rock-salt magnesium oxide, Zn at an interstitial site, charge state +2 | DFT (PBEsol) | onsite force constant Φii of the zinc atom along any direction 22.2 eV/Å²
clean Mo(110), reaction Mo(CO)6 → Mo(CO)5* + CO* at a full inhibitor layer of trimethoxy(propyl)silane (bound by Si(nPr)(OMe)3 → SiC5H13O2* + CH2O* + ½ H2; 2.0 per nm²), surface cell area 1.54 nm², p = 10 Pa | transition-state theory on optB88-vdW//r2SCAN+rVV10 (remark: not checked against measurements; from a constrained structure, not a true saddle; other bonds change too; the inhibitors move aside, over an unknown barrier; the top may be a constrained point on the way into the layer; with estimated vibrations) | lg(r_net / s⁻¹) per site, competing pathways excluded, T = 150 °C -5.3 | lg(r_net / s⁻¹) per site, competing pathways excluded, T = 250 °C -4.4 | lg(r_net / s⁻¹) per site, competing pathways excluded, T = 350 °C -3.7
NO* dissociation to N* and O* on the Co/Si-terminated CoSi(100) surface | RPBE//rev-vdW-DF2 | reaction barrier measured from the adsorbed reactant 1.24 eV
tungsten (Im-3m), freestanding 1.75 nm (100) film, number of atomic layers: 11, T: 300 K, transport axis: [011] | PBEsol on rescaled r2SCAN geometries (remark: not checked against measurements) | G_ball/W 16.1 G₀/nm | area-normalized ballistic conductance 0.720 ×10¹⁵ S/m² | specific ballistic conductance (G/A) divided by its bulk value 0.794 | ratio of electrical conductivity to that of the bulk for a common constant relaxation time 0.390